{"formula": "orthorhombic PdCs2Cl2F2", "sg": "Cmmm", "xc": "G0W0@r2SCAN", "calculated fundamental band gap from G₀W₀ [eV]": 4.86}
{"formula": "orthorhombic SnCa2S4", "sg": "Cmmm", "xc": "r2SCAN", "formation energy from the elements [eV/atom]": -1.60}
{"formula": "orthorhombic NiErGe2", "sg": "Cmcm", "case": "(131) surface plane", "xc": "PET-MAD, on a structure that it relaxed and DFT didn't", "carbon adatom adsorption energy Ead predicted by an ML potential on its own relaxed structure [eV]": 3.10, "E_ads(CH3) from MLIP relaxation [eV]": 0.14, "MLP-predicted Ead of C minus that of CH3 on the MLP-relaxed structure [eV]": 2.96}
{"formula": "B1 barium selenide", "xc": "r2SCAN", "density [g/cm3]": 4.89, "decomposition energy ΔEd (compound minus competing phases) [meV per atom]": -338, "cohesive energy per atom [eV/atom]": 4.67, "measured": "density 5.02 g/cm³ (cubic, 298 K), cohesive energy 800 kJ/mol (heats of formation)"}
{"formula": "cubic AcSBr", "sg": "F-43m", "xc": "r2SCAN+rVV10", "formation energy from the elements [eV/atom]": -2.38}
{"formula": "In2O3: In2O3 with 1 N and 2 H added, in charge state −1, structure 50059e", "xc": "Our DFT code (PBEsol)", "energy referenced to the starting point [eV]": -2.74}
{"formula": "tetragonal strontium disulfide", "sg": "I4/mcm", "xc": "DD-RSH-CAM with spin-orbit coupling", "calculated smallest vertical gap relative to the band gap Eg, both from DD-RSH-CAM [eV]": 0.66}
{"formula": "rhombohedral CeNH", "sg": "R-3m", "case": "(0001) surface plane", "xc": "r2SCAN+rVV10", "VBM depth below vacuum [eV]": 4.80}
{"formula": "orthorhombic beryllium oxide", "sg": "Pbam", "case": "(100) surface plane", "xc": "r2SCAN+rVV10", "surface energy γ [J/m²]": 1.42}
{"formula": "Si–CH2–Si(O) dimer with H3CO– (left) and –OH (right) terminal groups", "xc": "PBE", "energy cost of strain and steric crowding [eV per dimer]": 0.88, "ionization energy [eV]": 4.10}
{"formula": "aluminum-doped silicon with a dopant concentration of 10^20.25 cm⁻³, grown at 625 °C under a hydrogen partial pressure of 10^−1 bar and subsequently annealed at 300 °C", "xc": "VASP (PBEsol with hybrid band edges)", "log10 of the hole concentration in cm⁻³": 19.66, "supersaturation of the dopant [eV]": 0.673}
{"formula": "CO on NaF(001)", "xc": "PySCF (PBE0-D3 in an embedded cluster)", "binding energy (BE) [eV]": 0.102}